Calculated properties

[r2SCAN + SOC] Mo3WTe2Se6 (space group No. 156): valence spin splitting = 80 meV, valence spin splitting coefficient α = 0.80 eV Å, conduction spin splitting = 5 meV
[DFT-r2SCAN] ZnCuGe2O6 (space group No. 15) (remark: elastically unstable): elastic constant (C11) = 194 GPa, elastic constant (C12) = 75.2 GPa, elastic constant (C13) = 69.8 GPa, elastic constant (C22) = 164 GPa, elastic constant (C23) = 108 GPa, elastic constant (C33) = 250 GPa
[DFT-r2SCAN] Ti6CO2N3 (space group No. 12): elastic constant (C46) = 22.3 GPa
[DFT-r2SCAN] RhY2B10 (space group No. 55) (remark: metallic, and in good metals electrons carry most of the heat): bulk over shear modulus = 1.71, longitudinal sound speed = 8.45 km/s, transverse sound speed = 4.84 km/s, mean sound speed = 5.38 km/s, Debye temperature = 738 K, minimum lattice thermal conductivity = 2.1 W/(m K)